Compound & Symmetry & Theory & Calculated electronic band gap [eV] \\
\hline
TiNiCl$_6$ & #146 & DFT (PBE) & 1.28 \\